Simulation summary

[r²SCAN] amorphous In-Ga-Zn-O (In:Ga:Zn = 3:2:1), O atom (bonded to 3 In and 1 Zn at 1.96 to 2.24 Å), defect-free, melt-quenched sample 6 (remark: such values missed their lab check; a learned potential made the glass): quadrupole coupling C_Q of ¹⁷O = -2.04 MHz, field-gradient asymmetry η = 0.57
[r²SCAN] amorphous Ga-Zn oxide (Ga:Zn = 2:1), O atom (bonded to 1 Ga and 2 Zn; 3.54 Å from the defect) at an O vacancy (charge 0; the missing O was bonded to 2 Ga and 2 Zn; nearest metals Zn at 2.1 Å, Ga at 2.2 Å, Ga at 2.2 Å, Zn at 2.3 Å and Ga at 3.5 Å) (remark: such values missed their lab check; a learned potential made the glass): quadrupole coupling C_Q of ¹⁷O = 5.30 MHz, field-gradient asymmetry η = 0.83
[HSE06 on r2SCAN geometries] amorphous In-Ga-Zn-O (In:Ga:Zn = 2:1:3), O atom (bonded to 2 In and 1 Ga; 2.86 Å from the defect) at an O vacancy holding two H (charge 0; as two H on metals; the missing O was bonded to 3 In and 1 Zn; nearest metals In at 2.0 Å, In at 2.1 Å, Zn at 2.5 Å, In at 2.6 Å and Zn at 3.2 Å) (remark: such values missed their lab check; a learned potential made the glass): quadrupole coupling C_Q of ¹⁷O = 4.64 MHz
[r²SCAN] amorphous In-Ga oxide (In:Ga = 2:1), O atom (bonded to 2 In and 2 Ga; 2.40 Å from the defect) at an O vacancy holding one H (charge -1; as H on metal; the missing O was bonded to 1 In and 2 Ga; nearest metals Ga at 1.8 Å, Ga at 2.0 Å, In at 2.4 Å, Ga at 2.8 Å and In at 3.1 Å) (remark: such values missed their lab check; a learned potential made the glass; it may ionize in a larger cell; metals trap two of the electrons, and in HSE06 such forms are almost never as stable as charge +1): quadrupole coupling C_Q of ¹⁷O = 1.63 MHz, field-gradient asymmetry η = 0.62
[r²SCAN] a-InZnO (In:Zn = 5:1), O atom (bonded to 3 In; 2.71 Å from the defect) at interstitial H (charge +1; as a hydroxyl; nearest metals In at 2.6 Å, In at 2.7 Å, In at 2.7 Å, In at 2.8 Å and In at 2.8 Å) (remark: such values missed their lab check; a learned potential made the glass): quadrupole coupling C_Q of ¹⁷O = 3.15 MHz, field-gradient asymmetry η = 0.46
[HSE06 on r2SCAN geometries] amorphous In-Ga-Zn-O (In:Ga:Zn = 2:1:2), O atom (bonded to 1 In, 1 Ga and 2 Zn; 3.24 Å from the defect) at interstitial H (charge -1; as H on metal; nearest metals In at 1.8 Å, Zn at 1.9 Å, Ga at 2.7 Å, Zn at 2.8 Å and In at 3.6 Å) (remark: such values missed their lab check; a learned potential made the glass; usually not the lowest form at this charge; includes a lasting rearrangement of the glass): quadrupole coupling C_Q of ¹⁷O = -4.09 MHz
[LAK on r2SCAN geometries] a-InZnO (In:Zn = 1:2), O atom (bonded to 2 In and 1 Zn; 2.87 Å from the defect) at interstitial H (charge -1; as H on metal; nearest metals Zn at 1.6 Å, In at 1.8 Å, Zn at 2.3 Å, Zn at 3.3 Å and In at 3.4 Å) (remark: such values missed their lab check; a learned potential made the glass; usually not the lowest form at this charge): quadrupole coupling C_Q of ¹⁷O = 4.50 MHz
[LAK on r2SCAN geometries] a-InZnO (In:Zn = 1:1), O atom (bonded to 3 In and 1 Zn; 3.84 Å from the defect) at interstitial H (charge +1; as a hydroxyl; nearest metals In at 2.4 Å, Zn at 2.4 Å, In at 2.7 Å, Zn at 2.7 Å and In at 2.7 Å) (remark: such values missed their lab check; a learned potential made the glass): quadrupole coupling C_Q of ¹⁷O = 2.38 MHz
[r²SCAN] amorphous In-Ga-Zn oxide (In:Ga:Zn = 1:1:2), O atom (bonded to 1 In and 3 Zn at 1.96 to 2.28 Å), defect-free, quenched sample 7 (remark: such values missed their lab check; a learned potential made the glass): quadrupole coupling C_Q of ¹⁷O = 2.56 MHz, field-gradient asymmetry η = 0.86
[HSE06 on r2SCAN geometries] amorphous In-Ga oxide (In:Ga = 1:5), O atom (bonded to 1 In and 2 Ga at 1.84 to 2.25 Å), defect-free, quenched sample 5 (remark: such values missed their lab check; a learned potential made the glass): quadrupole coupling C_Q of ¹⁷O = 5.93 MHz
[LAK on r2SCAN geometries] amorphous In-Ga-Zn-O (In:Ga:Zn = 10:1:1), O atom (neighbours In at 2.11 Å (which has 5 O), In at 2.20 Å (5 O), In at 2.21 Å (5 O), In at 2.30 Å (4 O); 2.7 Å from the defect) at an O vacancy (charge 0; the missing O was bonded to 4 In; nearest metals In at 1.5 Å, In at 1.9 Å, In at 2.4 Å, In at 2.6 Å and In at 3.7 Å) (remark: such values missed their lab check; a learned potential made the glass; includes a lasting rearrangement of the glass): quadrupole coupling C_Q of ¹⁷O = 3.03 MHz, field-gradient asymmetry η = 0.62
[r²SCAN] amorphous In-Zn oxide (In:Zn = 1:5), O atom (bonded to 2 In and 2 Zn; 3.68 Å from the defect) at an O vacancy holding one H (charge -1; as H on metal; the missing O was bonded to 1 In and 3 Zn; nearest metals Zn at 1.9 Å, Zn at 2.0 Å, Zn at 2.1 Å, In at 2.6 Å and Zn at 3.1 Å) (remark: such values missed their lab check; a learned potential made the glass; metals trap two of the electrons, and in HSE06 such forms are almost never as stable as charge +1): quadrupole coupling C_Q of ¹⁷O = -1.92 MHz, field-gradient asymmetry η = 0.85
[LAK on r2SCAN geometries] amorphous In-Zn oxide (In:Zn = 1:3), O atom (bonded to 1 In and 3 Zn; 2.88 Å from the defect) at interstitial H (charge -1; as a hydroxyl; nearest metals Zn at 2.4 Å, Zn at 2.7 Å, Zn at 2.7 Å, In at 2.8 Å and In at 2.9 Å) (remark: such values missed their lab check; a learned potential made the glass; it may ionize in a larger cell; metals trap two of the electrons, and in HSE06 such forms are almost never as stable as charge +1; includes a lasting rearrangement of the glass): quadrupole coupling C_Q of ¹⁷O = -2.07 MHz
[r²SCAN] a-InGaO (In:Ga = 3:1), O atom (bonded to 2 In and 1 Ga; 2.72 Å from the defect) at interstitial H (charge +1; as a hydroxyl; nearest metals Ga at 2.4 Å, In at 2.6 Å, In at 2.7 Å, In at 3.4 Å and In at 3.6 Å) (remark: such values missed their lab check; a learned potential made the glass): quadrupole coupling C_Q of ¹⁷O = 4.38 MHz, field-gradient asymmetry η = 0.56
[r²SCAN] amorphous In-Ga-Zn-O (In:Ga:Zn = 1:3:2), O atom (bonded to 1 In, 1 Ga and 1 Zn; 3.74 Å from the defect) at interstitial H (charge -1; as H on metal; nearest metals Ga at 1.8 Å, In at 1.9 Å, Ga at 3.1 Å, Ga at 3.3 Å and Ga at 3.3 Å) (remark: such values missed their lab check; a learned potential made the glass; usually not the lowest form at this charge; includes a lasting rearrangement of the glass): quadrupole coupling C_Q of ¹⁷O = -5.34 MHz, field-gradient asymmetry η = 0.87
[HSE06 on r2SCAN geometries] a-InGaO (In:Ga = 1:2), O atom (bonded to 1 In and 2 Ga at 1.85 to 2.30 Å), defect-free, melt-quenched sample 3 (remark: such values missed their lab check; a learned potential made the glass): quadrupole coupling C_Q of ¹⁷O = 6.41 MHz
[LAK on r2SCAN geometries] amorphous In-Ga-Zn-O (In:Ga:Zn = 2:3:1), O atom (bonded to 4 In; to 3 In without the defect; 3.58 Å from the defect) at interstitial H (charge +1; as a hydroxyl; nearest metals Zn at 2.5 Å, In at 2.7 Å, Zn at 2.7 Å, In at 2.8 Å and Ga at 3.1 Å) (remark: such values missed their lab check; a learned potential made the glass; includes a lasting rearrangement of the glass): quadrupole coupling C_Q of ¹⁷O = 3.20 MHz
[LAK on r2SCAN geometries] amorphous In-Ga-Zn-O (In:Ga:Zn = 1:2:1), O atom (bonded to 1 In, 1 Ga and 2 Zn; 2.77 Å from the defect) at an O vacancy (charge +2; the missing O was bonded to 2 In and 1 Ga; nearest metals Ga at 2.4 Å, In at 2.4 Å, In at 2.4 Å, Zn at 3.0 Å and In at 3.6 Å) (remark: such values missed their lab check; a learned potential made the glass): quadrupole coupling C_Q of ¹⁷O = 4.02 MHz
[HSE06 on r2SCAN geometries] amorphous In-Ga-Zn-O (In:Ga:Zn = 1:3:6), O atom (bonded to 1 In, 1 Ga and 1 Zn; 3.52 Å from the defect) at interstitial H (charge +1; as a hydroxyl; nearest metals Zn at 2.5 Å, Zn at 2.5 Å, Zn at 2.6 Å, Ga at 3.1 Å and In at 3.6 Å) (remark: such values missed their lab check; a learned potential made the glass; includes a lasting rearrangement of the glass): quadrupole coupling C_Q of ¹⁷O = 5.49 MHz
[HSE06 on r2SCAN geometries] amorphous-phase In₂O₃, O atom (neighbours In at 2.08 Å (which has 5 O), In at 2.13 Å (5 O), In at 2.15 Å (6 O), In at 2.46 Å (6 O); 3.92 Å from the defect) at interstitial H (charge -1; as H on metal; nearest metals In at 2.1 Å, In at 2.2 Å, In at 2.4 Å, In at 2.5 Å and In at 3.2 Å) (remark: such values missed their lab check; a learned potential made the glass; usually not the lowest form at this charge; includes a lasting rearrangement of the glass): quadrupole coupling C_Q of ¹⁷O = 3.36 MHz, field-gradient asymmetry η = 0.50
[LAK on r2SCAN geometries] amorphous-phase Ga₂O₃, O atom (bonded to 3 Ga; 2.33 Å from the defect) at an O vacancy holding two H (charge 0; as two H on metals; the missing O was bonded to 3 Ga; nearest metals Ga at 1.9 Å, Ga at 2.2 Å, Ga at 2.6 Å, Ga at 2.7 Å and Ga at 2.9 Å) (remark: such values missed their lab check; a learned potential made the glass): quadrupole coupling C_Q of ¹⁷O = 4.69 MHz
[HSE06 on r2SCAN geometries] amorphous In-Ga-Zn-O (In:Ga:Zn = 5:1:3), O atom (neighbours In at 2.06 Å (which has 4 O), In at 2.21 Å (6 O), In at 2.24 Å (5 O), In at 2.25 Å (6 O); 2.52 Å from the defect) at an O vacancy (charge +2; the missing O was bonded to 3 In and 1 Zn; nearest metals Zn at 2.2 Å, In at 2.4 Å, In at 2.5 Å, In at 2.6 Å and In at 3.0 Å) (remark: such values missed their lab check; a learned potential made the glass): quadrupole coupling C_Q of ¹⁷O = -1.96 MHz, field-gradient asymmetry η = 0.64
[LAK on r2SCAN geometries] a-InZnO (In:Zn = 2:1), O atom (bonded to 3 In and 1 Zn; 2.78 Å from the defect) at an O vacancy (charge +2; the missing O was bonded to 3 In and 1 Zn; nearest metals In at 2.3 Å, Zn at 2.4 Å, In at 2.7 Å, In at 2.8 Å and In at 3.0 Å) (remark: such values missed their lab check; a learned potential made the glass; includes a lasting rearrangement of the glass): quadrupole coupling C_Q of ¹⁷O = 0.71 MHz
[LAK on r2SCAN geometries] amorphous In-Ga oxide (In:Ga = 1:1), O atom (bonded to 3 Ga; 2.71 Å from the defect) at an O vacancy with one H 3.2 Å away (charge -1; as H on metal; the missing O was bonded to 1 In and 2 Ga; the metals nearest to the vacant site are In at 1.7 Å, Ga at 1.7 Å, Ga at 2.2 Å, Ga at 2.6 Å and Ga at 3.5 Å) (remark: such values missed their lab check; a learned potential made the glass; metals trap two of the electrons, and in HSE06 such forms are almost never as stable as charge +1; includes a lasting rearrangement of the glass): quadrupole coupling C_Q of ¹⁷O = 5.24 MHz